First-principles data

When the reaction HF(g) → HF(surface, split or whole) on surface-hydroxylated m-ZrO2(-111) having 4.5 bridging hydroxyls (OH) per nm² and then taking up 1.5 HF/nm² (1.33 nm² cell) is calculated with rev-vdW-DF2//r2SCAN+rVV10 (remark: not checked against measurements; a rebuilt layer, which a real surface needn't reach), the mean energy change of the reaction on going from zero to this coverage is -1.64 eV and the average reaction energy from 0.8 per nm² to this coverage is -1.63 eV.
We ran HSE06//r2SCAN+rVV10 on the reaction HCl(g) → HCl(surface, split or whole) on originally adsorbate-free (101) facet of anatase TiO2 after an uptake of 7.8 HCl per nm² (1.16 nm² cell) (remark: not checked against measurements) and found that its mean energy change of the reaction on going from zero to this coverage is -0.68 eV and its average reaction energy from 5.2 per nm² to this coverage is -0.10 eV.
We ran r2SCAN+rVV10 on the reaction 1/2 Br2(g) → Br(surface) on Si(100)-p(2×2) + 10.2 Br/nm², adsorbed on the bare buckled-dimer surface (1.18 nm² cell) (remark: this method missed its lab check on metals; a rebuilt layer, which a real surface needn't reach) and found that its mean energy change of the reaction on going from zero to this coverage is -1.93 eV and its average reaction energy from 8.5 per nm² to this coverage is -1.48 eV.
We ran rev-vdW-DF2//r2SCAN+rVV10 on the reaction OH(surface) + HF(g) → F(surface) + H2O(g) on β-Ga2O3(010) prehydroxylated to 5.8 terminal and 5.8 bridging OH per nm² and then modified by exchanging 11.6 OH per nm² for F (1.37 nm² cell) (remark: not checked against measurements; a rebuilt layer, which a real surface needn't reach) and found that its mean energy change of the reaction on going from zero to this coverage is -0.07 eV and its average reaction energy from 8.7 per nm² to this coverage is 0.28 eV.
We ran RPBE//r2SCAN+rVV10 on the reaction 1/2 O2(g) → O(surface) on initially clean Ru(0001) after adsorption of 4.0 O atoms per nm² (0.76 nm² cell) (remark: r2SCAN+rVV10 missed its lab check) and found that its mean energy change of the reaction on going from zero to this coverage is -2.61 eV and its average reaction energy from 1.3 per nm² to this coverage is -2.62 eV.
When the reaction 1/2 Cl2(g) → Cl(surface) on initially bare TiN(100), after adsorbing 16.8 Cl per nm² (0.71 nm² cell) is calculated with RPBE//r2SCAN+rVV10 (remark: not checked against measurements; a rebuilt layer, which a real surface needn't reach; the slab may be too thin), the mean energy change of the reaction on going from zero to this coverage is -1.26 eV and the average reaction energy from 11.2 per nm² to this coverage is -1.03 eV.
When the reaction H(g) → H(surface) on initially clean Al(111) after adsorption of 10.9 H atoms per nm² (0.83 nm² cell) is calculated with rev-vdW-DF2//r2SCAN+rVV10 (remark: r2SCAN+rVV10 missed its lab check; a rebuilt layer, which a real surface needn't reach), the mean energy change of the reaction on going from zero to this coverage is -2.34 eV.
We ran RPBE//r2SCAN+rVV10 on the reaction O(surface) + Br2(g) → 2 Br(surface) + 1/2 O2(g) on initially clean amorphous HfO2 with 2.5 O atoms per nm² each replaced by 2 Br (1.20 nm² cell) (remark: not checked against measurements; a rebuilt layer, which a real surface needn't reach; one patch of a glass that a learned potential made) and found that its mean energy change of the reaction on going from zero to this coverage is 0.49 eV.
When the reaction 1/2 Br2(g) → Br(surface) on initially clean Pt(111) after adsorption of 5.0 Br atoms per nm² (0.80 nm² cell) is calculated with rev-vdW-DF2//r2SCAN+rVV10 (remark: r2SCAN+rVV10 missed its lab check; r2SCAN+rVV10's magnetism here may be an artefact), the mean energy change of the reaction on going from zero to this coverage is -1.41 eV and the average reaction energy from 3.7 per nm² to this coverage is -1.28 eV.
When the reaction O(surface) + H2S(g) → S(surface) + H2O(g) on S-substituted wurtzite ZnO(10-10) (4.5 O per nm² replaced, starting from the bare surface) (1.34 nm² cell) is calculated with rev-vdW-DF2//r2SCAN+rVV10 (remark: not checked against measurements), the mean energy change of the reaction on going from zero to this coverage is -1.00 eV and the average reaction energy from 3.0 per nm² to this coverage is -0.71 eV.
When the reaction O(surface) + F2(g) → 2 F(surface) + 1/2 O2(g) on rearranged form of amorphous SiO2 with F, after replacing 4.1 O per nm² by 2 F each (1.45 nm² cell) is calculated with rev-vdW-DF2//r2SCAN+rVV10 (remark: not checked against measurements; a rebuilt layer, which a real surface needn't reach; one patch of a glass that a learned potential made), the mean energy change of the reaction on going from zero to this coverage is -3.89 eV.
When the reaction 1/2 O2(g) → O(surface) on initially clean Cu(100) after adsorption of 15.8 O atoms per nm² (1.01 nm² cell) is calculated with RPBE//r2SCAN+rVV10 (remark: r2SCAN+rVV10 missed its lab check; a rebuilt layer, which a real surface needn't reach; r2SCAN+rVV10's magnetism here may be an artefact), the mean energy change of the reaction on going from zero to this coverage is -0.94 eV and the average reaction energy from 11.8 per nm² to this coverage is -0.61 eV.
When the reaction Cl(g) → Cl(surface) on initially bare β-Si3N4(10-10), after adsorbing 3.0 Cl per nm² (1.32 nm² cell) is calculated with r2SCAN+rVV10 (remark: not checked against measurements; a rebuilt layer, which a real surface needn't reach), the mean energy change of the reaction on going from zero to this coverage is -4.51 eV.
We ran r2SCAN+rVV10 on the reaction F(g) → F(surface) on single-layer MoS2 with 11.5 adsorbed F atoms per nm² (1.40 nm² cell) (remark: not checked against measurements; a rebuilt layer, which a real surface needn't reach; its electronic state is in doubt) and found that its mean energy change of the reaction on going from zero to this coverage is -2.89 eV.
We ran HSE06//r2SCAN+rVV10 on the reaction Br(g) → Br(surface) on initially bare Si0.5Ge0.5(100), with buckled dimers (p(2×2)), after adsorbing 6.5 Br per nm² (1.23 nm² cell) (remark: r2SCAN+rVV10 missed its lab check on metals; one random arrangement of the alloy) and found that its mean energy change of the reaction on going from zero to this coverage is -3.13 eV.
We ran rev-vdW-DF2//r2SCAN+rVV10 on the reaction HCl(g) → Cl(surface) + 1/2 H2(g) on initially clean Ir(111) after adsorption of 1.3 Cl atoms per nm² (0.76 nm² cell) (remark: r2SCAN+rVV10 missed its lab check) and found that its mean energy change of the reaction on going from zero to this coverage is -0.92 eV.
We ran rev-vdW-DF2//r2SCAN+rVV10 on the reaction O(surface) + 2 HCl(g) → 2 Cl(surface) + H2O(g) on initially bare bixbyite In2O3(111), after replacing 3.4 O per nm² by 2 Cl each (1.78 nm² cell) (remark: not checked against measurements; a rebuilt layer, which a real surface needn't reach) and found that its mean energy change of the reaction on going from zero to this coverage is -2.06 eV and its average reaction energy from 1.7 per nm² to this coverage is -1.40 eV.
We ran HSE06//r2SCAN+rVV10 on the reaction O(surface) + 2 HF(g) → 2 F(surface) + H2O(g) on initially bare α-MoO3(010), after replacing 1.5 O per nm² by 2 F each (1.29 nm² cell) (remark: not checked against measurements; the slab may be too thin) and found that its mean energy change of the reaction on going from zero to this coverage is -0.05 eV and its average reaction energy from 0.8 per nm² to this coverage is -0.37 eV.
When the reaction O(g) → O(surface) on initially clean Rh(100) after adsorption of 10.5 O atoms per nm² (1.15 nm² cell) is calculated with r2SCAN+rVV10 (remark: this method missed its lab check; a rebuilt layer, which a real surface needn't reach; its electronic state is in doubt), the mean energy change of the reaction on going from zero to this coverage is -4.78 eV.
When the reaction 1/2 H2(g) → H(surface) on initially bare Ni(111), after adsorbing 28.9 H per nm² (0.62 nm² cell) is calculated with r2SCAN+rVV10 (remark: this method missed its lab check), the mean energy change of the reaction on going from zero to this coverage is -0.36 eV and the average reaction energy from 19.2 per nm² to this coverage is 0.05 eV.
We ran RPBE//r2SCAN+rVV10 on the reaction OH(surface) + 1/2 Cl2(g) → Cl(surface) + 1/2 O2(g) + 1/2 H2(g) on AlN(10-10), with one OH on each top Al and one H on each top N, after replacing 6.5 OH per nm² by Cl (0.93 nm² cell) (remark: not checked against measurements; the starting surface has a lower form) and found that its mean energy change of the reaction on going from zero to this coverage is 1.49 eV.
When the reaction OH(surface) + HF(g) → F(surface) + H2O(g) on (0001) face of 4H-SiC, each outermost silicon atom capped by one OH, after exchanging 1.0 OH per square nanometer for fluorine (0.98 nm² cell) is calculated with HSE06//r2SCAN+rVV10 (remark: r2SCAN+rVV10 missed its lab check on metals; on the hexagonally stacked one of this polytype's two terraces; the starting surface has a lower form), the mean energy change of the reaction on going from zero to this coverage is -0.21 eV.
When the reaction OH(surface) + 1/2 F2(g) → F(surface) + 1/2 O2(g) + 1/2 H2(g) on rearranged form of hydroxylated hexagonal La2O3(0001), with OH, after replacing 5.0 OH per nm² by F (1.20 nm² cell) is calculated with HSE06//r2SCAN+rVV10 (remark: not checked against measurements), the mean energy change of the reaction on going from zero to this coverage is -1.17 eV.
We ran RPA@PBEsol//r2SCAN+rVV10 on the reaction OH(surface) + HCl(g) → Cl(surface) + H2O(g) on hydroxylated bixbyite Y2O3(111), with 3.1 bridging OH per nm², after replacing 3.1 OH per nm² by Cl (1.94 nm² cell) (remark: not checked against measurements) and found that its mean energy change of the reaction on going from zero to this coverage is -0.70 eV.